Computed values

## CsInSnBr$_{4}$ (I4mm, no. 107), 119Sn Mössbauer spectrum
r²SCAN+rVV10 results
isomer shift (IS) at the Sn site relative to CaSnO$_{3}$ or SnO$_{2}$: 3.95 mm/s
QS(Sn): 0.17 mm/s
electric field gradient V$_{zz}$ at Sn: -2.01 ×10²¹ V/m²
EFG asymmetry (Sn): 0.00

## Li4SnS4 (Pnma), 119Sn Mössbauer spectrum
DFT-r2SCAN results
isomer shift (IS) at the Sn site relative to CaSnO$_{3}$ or SnO$_{2}$: 1.25 mm/s
QS(Sn): -0.38 mm/s
electric field gradient V$_{zz}$ at Sn: 4.51 ×10²¹ V/m²
EFG asymmetry (Sn): 0.17

## Mg$_{3}$InSn$_{2}$ (C2/c, no. 15), 119Sn Mössbauer spectrum
DFT-r2SCAN results
isomer shift (IS) at the Sn site relative to CaSnO$_{3}$ or SnO$_{2}$: 2.35 mm/s
QS(Sn): -1.25 mm/s
electric field gradient V$_{zz}$ at Sn: 14.9 ×10²¹ V/m²
EFG asymmetry (Sn): 0.20

## SnSbTeSe$_{2}$ (P2$_{1}$/m, no. 11), 119Sn Mössbauer spectrum
r²SCAN+rVV10 results
isomer shift (IS) at the Sn site relative to CaSnO$_{3}$ or SnO$_{2}$: 2.69 mm/s
QS(Sn): 0.42 mm/s
electric field gradient V$_{zz}$ at Sn: -4.40 ×10²¹ V/m²
EFG asymmetry (Sn): 0.95

## Ca$_{2}$PtSnO$_{6}$ (P2$_{1}$/c, no. 14), 119Sn Mössbauer spectrum
DFT-r2SCAN results
isomer shift (IS) at the Sn site relative to CaSnO$_{3}$ or SnO$_{2}$: 0.19 mm/s
QS(Sn): 0.19 mm/s
electric field gradient V$_{zz}$ at Sn: -2.23 ×10²¹ V/m²
EFG asymmetry (Sn): 0.18

## Ca$_{2}$Rh$_{4}$SnGe$_{3}$ (P$\bar{4}$m2, no. 115), 119Sn Mössbauer spectrum
DFT-r2SCAN results
isomer shift (IS) at the Sn site relative to CaSnO$_{3}$ or SnO$_{2}$: 1.66 mm/s
QS(Sn): 1.08 mm/s
electric field gradient V$_{zz}$ at Sn: -13.0 ×10²¹ V/m²
EFG asymmetry (Sn): 0.00

## ordered Sn$_{0.5}$Si$_{0.5}$F$_{3}$ (C2/c, no. 15), 119Sn Mössbauer spectrum
DFT-r2SCAN results
isomer shift (IS) at the Sn site relative to CaSnO$_{3}$ or SnO$_{2}$: 4.40 mm/s
QS(Sn): 0.71 mm/s
electric field gradient V$_{zz}$ at Sn: -8.46 ×10²¹ V/m²
EFG asymmetry (Sn): 0.17

## SmPtSn (P-62m), 119Sn Mössbauer spectrum
DFT-r2SCAN results
isomer shift (IS) at the Sn site relative to CaSnO$_{3}$ or SnO$_{2}$: 1.69 mm/s
QS(Sn): -0.65 mm/s
electric field gradient V$_{zz}$ at Sn: 7.67 ×10²¹ V/m²
EFG asymmetry (Sn): 0.40

## Cr3SnN (P-4m2), 119Sn Mössbauer spectrum
DFT-r2SCAN results
isomer shift (IS) at the Sn site relative to CaSnO$_{3}$ or SnO$_{2}$: 1.68 mm/s
QS(Sn): -0.37 mm/s
electric field gradient V$_{zz}$ at Sn: 4.47 ×10²¹ V/m²
EFG asymmetry (Sn): 0.00

## CNTSe (C2, no. 5), 119Sn Mössbauer spectrum
DFT-r2SCAN results
isomer shift (IS) at the Sn site relative to CaSnO$_{3}$ or SnO$_{2}$: 2.02 mm/s
QS(Sn): -0.14 mm/s
electric field gradient V$_{zz}$ at Sn: 1.67 ×10²¹ V/m²
EFG asymmetry (Sn): 0.48

## simple hexagonal tin, 119Sn Mössbauer spectrum
DFT-r2SCAN results
isomer shift (IS) at the Sn site relative to CaSnO$_{3}$ or SnO$_{2}$: 2.56 mm/s
QS(Sn): 0.68 mm/s
electric field gradient V$_{zz}$ at Sn: -8.26 ×10²¹ V/m²
EFG asymmetry (Sn): 0.00

## ordered Sn$_{0.5}$Ge$_{0.5}$Se (P2$_{1}$/m, no. 11), 119Sn Mössbauer spectrum
r²SCAN+rVV10 results
isomer shift (IS) at the Sn site relative to CaSnO$_{3}$ or SnO$_{2}$: 3.24 mm/s
QS(Sn): 1.07 mm/s
electric field gradient V$_{zz}$ at Sn: -12.8 ×10²¹ V/m²
EFG asymmetry (Sn): 0.16

## Mg$_{5}$In$_{2}$Sn$_{2}$ (C2/m, no. 12), 119Sn Mössbauer spectrum
DFT-r2SCAN results
isomer shift (IS) at the Sn site relative to CaSnO$_{3}$ or SnO$_{2}$: 2.11 mm/s
QS(Sn): 0.45 mm/s
electric field gradient V$_{zz}$ at Sn: -5.06 ×10²¹ V/m²
EFG asymmetry (Sn): 0.66

## SnCl$_{2}$·2H$_{2}$O (P2$_{1}$/c, no. 14), 119Sn Mössbauer spectrum
r²SCAN+rVV10 results
isomer shift (IS) at the Sn site relative to CaSnO$_{3}$ or SnO$_{2}$: 3.71 mm/s
QS(Sn): 1.48 mm/s
electric field gradient V$_{zz}$ at Sn: -17.5 ×10²¹ V/m²
EFG asymmetry (Sn): 0.36

## Sr2BiSnS5 (Cmc21), 119Sn Mössbauer spectrum
r²SCAN+rVV10 results
isomer shift (IS) at the Sn site relative to CaSnO$_{3}$ or SnO$_{2}$: 2.34 mm/s
QS(Sn): 1.19 mm/s
electric field gradient V$_{zz}$ at Sn: 12.5 ×10²¹ V/m²
EFG asymmetry (Sn): 0.98

## Ir2Zn3Sn2 (P63/mmc), 119Sn Mössbauer spectrum
DFT-r2SCAN results
isomer shift (IS) at the Sn site relative to CaSnO$_{3}$ or SnO$_{2}$: 1.63 mm/s
QS(Sn): 0.22 mm/s
electric field gradient V$_{zz}$ at Sn: -2.61 ×10²¹ V/m²
EFG asymmetry (Sn): 0.00

## CsSnSbI$_{6}$ (P312, no. 149), 119Sn Mössbauer spectrum
r²SCAN+rVV10 results
isomer shift (IS) at the Sn site relative to CaSnO$_{3}$ or SnO$_{2}$: 4.08 mm/s
QS(Sn): 0.04 mm/s
electric field gradient V$_{zz}$ at Sn: -0.54 ×10²¹ V/m²
EFG asymmetry (Sn): 0.00

## Tl2SnSeS (P21/m), 119Sn Mössbauer spectrum
r²SCAN+rVV10 results
isomer shift (IS) at the Sn site relative to CaSnO$_{3}$ or SnO$_{2}$: 2.63 mm/s
QS(Sn): 1.06 mm/s
electric field gradient V$_{zz}$ at Sn: -12.8 ×10²¹ V/m²
EFG asymmetry (Sn): 0.12

## LaEu$_{2}$SnN (P4/mmm, no. 123), 119Sn Mössbauer spectrum
r²SCAN+rVV10 results
isomer shift (IS) at the Sn site relative to CaSnO$_{3}$ or SnO$_{2}$: 1.73 mm/s
QS(Sn): 0.06 mm/s
electric field gradient V$_{zz}$ at Sn: -0.72 ×10²¹ V/m²
EFG asymmetry (Sn): 0.00

## Rb$_{2}$SnTe$_{2}$Se (P$\bar{1}$, no. 2), 119Sn Mössbauer spectrum
r²SCAN+rVV10 results
isomer shift (IS) at the Sn site relative to CaSnO$_{3}$ or SnO$_{2}$: 1.65 mm/s
QS(Sn): 1.04 mm/s
electric field gradient V$_{zz}$ at Sn: -11.2 ×10²¹ V/m²
EFG asymmetry (Sn): 0.90

## TaNbSn (I4mm, no. 107), 119Sn Mössbauer spectrum
DFT-r2SCAN results
isomer shift (IS) at the Sn site relative to CaSnO$_{3}$ or SnO$_{2}$: 1.52 mm/s
QS(Sn): 0.51 mm/s
electric field gradient V$_{zz}$ at Sn: -6.15 ×10²¹ V/m²
EFG asymmetry (Sn): 0.00

## Sc$_{5}$Sn$_{2}$Si$_{2}$ (Cmce, no. 64), 119Sn Mössbauer spectrum
DFT-r2SCAN results
isomer shift (IS) at the Sn site relative to CaSnO$_{3}$ or SnO$_{2}$: 1.96 mm/s
QS(Sn): -1.30 mm/s
electric field gradient V$_{zz}$ at Sn: 15.4 ×10²¹ V/m²
EFG asymmetry (Sn): 0.38

## PdInSn (F$\bar{4}$3m, no. 216), 119Sn Mössbauer spectrum
DFT-r2SCAN results
isomer shift (IS) at the Sn site relative to CaSnO$_{3}$ or SnO$_{2}$: 2.05 mm/s
QS(Sn): 0.00 mm/s

## Au$_{2}$ZnSn (P2$_{1}$/m, no. 11), 119Sn Mössbauer spectrum
DFT-r2SCAN results
isomer shift (IS) at the Sn site relative to CaSnO$_{3}$ or SnO$_{2}$: 2.58 mm/s
QS(Sn): 0.53 mm/s
electric field gradient V$_{zz}$ at Sn: -6.36 ×10²¹ V/m²
EFG asymmetry (Sn): 0.21

## Ba$_{2}$Au$_{6}$Sn$_{3}$ (P$\bar{6}$2m, no. 189), 119Sn Mössbauer spectrum
DFT-r2SCAN results
isomer shift (IS) at the Sn site relative to CaSnO$_{3}$ or SnO$_{2}$: 1.89 mm/s
QS(Sn): 0.48 mm/s
electric field gradient V$_{zz}$ at Sn: -5.39 ×10²¹ V/m²
EFG asymmetry (Sn): 0.67

## La$_{2}$PtSn (Amm2, no. 38), 119Sn Mössbauer spectrum
DFT-r2SCAN results
isomer shift (IS) at the Sn site relative to CaSnO$_{3}$ or SnO$_{2}$: 1.91 mm/s
QS(Sn): 0.73 mm/s
electric field gradient V$_{zz}$ at Sn: -7.75 ×10²¹ V/m²
EFG asymmetry (Sn): 0.96

## BaIr$_{2}$Sn$_{2}$ (I4/mmm, no. 139), 119Sn Mössbauer spectrum
DFT-r2SCAN results
isomer shift (IS) at the Sn site relative to CaSnO$_{3}$ or SnO$_{2}$: 1.71 mm/s
QS(Sn): 0.39 mm/s
electric field gradient V$_{zz}$ at Sn: -4.69 ×10²¹ V/m²
EFG asymmetry (Sn): 0.00

## Zr$_{10}$Sn$_{3}$Sb$_{3}$ (P$\bar{6}$2m, no. 189), 119Sn Mössbauer spectrum
DFT-r2SCAN results
isomer shift (IS) at the Sn site relative to CaSnO$_{3}$ or SnO$_{2}$: 1.67 mm/s
QS(Sn): -0.96 mm/s
electric field gradient V$_{zz}$ at Sn: 10.4 ×10²¹ V/m²
EFG asymmetry (Sn): 0.85

## Ag$_{2}$ZrSn (P4/mmm, no. 123), 119Sn Mössbauer spectrum
DFT-r2SCAN results
isomer shift (IS) at the Sn site relative to CaSnO$_{3}$ or SnO$_{2}$: 1.91 mm/s
QS(Sn): -2.25 mm/s
electric field gradient V$_{zz}$ at Sn: 27.1 ×10²¹ V/m²
EFG asymmetry (Sn): 0.00

## LaInSnGe (Pmmm, no. 47), 119Sn Mössbauer spectrum
DFT-r2SCAN results
isomer shift (IS) at the Sn site relative to CaSnO$_{3}$ or SnO$_{2}$: 2.39 mm/s
QS(Sn): -1.47 mm/s
electric field gradient V$_{zz}$ at Sn: 17.2 ×10²¹ V/m²
EFG asymmetry (Sn): 0.43

## Au$_{4}$In$_{2}$SnSb (Fmmm, no. 69), 119Sn Mössbauer spectrum
DFT-r2SCAN results
isomer shift (IS) at the Sn site relative to CaSnO$_{3}$ or SnO$_{2}$: 2.33 mm/s
QS(Sn): -0.48 mm/s
electric field gradient V$_{zz}$ at Sn: 5.56 ×10²¹ V/m²
EFG asymmetry (Sn): 0.55

## Ba$_{2}$SnSb$_{2}$ (Cmc2$_{1}$, no. 36), 119Sn Mössbauer spectrum
r²SCAN+rVV10 results
isomer shift (IS) at the Sn site relative to CaSnO$_{3}$ or SnO$_{2}$: 2.40 mm/s
QS(Sn): 1.15 mm/s
electric field gradient V$_{zz}$ at Sn: -13.9 ×10²¹ V/m²
EFG asymmetry (Sn): 0.04